Calculated properties

Formula	Symmetry	Case	Functional	Remark	Result
TaNb	Pm-3m	(110) surface, 13.9 Å film	GGA-PBEsol	-	work function 4.7 eV
orthorhombic Li2 Nb1 O6 Ta1	Amm2, No. 38	(0 1 0) facet, 6.6 Å slab	HSE06@PBE	-	ionization energy 9.0 eV
monoclinic Cl8 Hg3 S2 Sb2	C2/m, No. 12	-	r2SCAN+D3(BJ)	-	formation energy -0.9 eV/atom
tetragonal PbTiO3	-	Ga incorporated on the Pb sublattice, 1 out of 6	GGA-PBE	doubtful: it includes the strain energy of another functional's geometry	substitution energy 0.6 eV
InAlS3	R32	-	DFT-LDA	-	mean electron effective mass 0.13 m_e
RuCoNiAl	F-43m	(110) surface, 4.1 Å film	GGA-PBEsol	-	surface energy 2.3 J/m2
trigonal C1 Hf2 N2 Zr1	P-3m1, No. 164	-	GGA-PBE	-	density of states within about 0.2 eV of the Fermi level 0.278 states/eV per atom
GeSiO4	I41md	-	GGA-PBE	-	calculated widest gap near the Fermi level 2.867 eV; calculated gap between filled and empty levels 2.867 eV
orthorhombic Al2 Ga1 N3	Cmc2_1, No. 36	neutral N-on-Ga antisite, 24-atom supercell	GGA-PBEsol	-	mean outward shift of the defect site's first shell of neighbours 0.023 Å; largest shift of a host atom 0.248 Å
monoclinic Co1 Ir1 Si2	P2_1, No. 4	-	GGA-PBEsol	-	formation energy -0.7 eV/atom
AlGa3P4	P-43m	-	GGA-PBE	-	density 3.578 g/cm³; mean distance to the nearest neighbour 2.382 Å; lattice constant a 5.508 Å; mean distance from Al to its 4 nearest neighbours 2.379 Å; mean distance from Ga to its 4 nearest neighbours 2.387 Å
tetragonal H1 Li4 N1	I4_1/a, No. 88	(0 0 1) facet, 7.4 Å slab	r²SCAN	-	ionization energy 2.4 eV
trigonal S2 Ti1	P-3m1, No. 164	two-dimensional crystal, layer count 5	PBE+D3(BJ)	-	mean distance to the nearest neighbour 2.410 Å; height between the outermost atoms 25.14 Å; mean spacing of the layers 5.567 Å
tetragonal Lu1 Na1 O2	I4_1/amd, No. 141	(0 0 1) facet, 10.1 Å slab	vdW-DF-C09	doubtful: it includes the strain energy of another functional's geometry	surface energy 1.1 J/m2
tetragonal Br1 Ca1 P1 Sr1	P4/mmm, No. 123	-	HSE	-	calculated band gap 0.5 eV
tetragonal N4 Zr3	I4_1/amd, No. 141	Si incorporated on the N sublattice, 1 out of 16	GGA-PBE	-	lattice constant a 6.524 Å; lattice constant c 9.309 Å; mean distance from the doped site to its 4 nearest neighbours 2.729 Å; change in volume per atom 3.044 %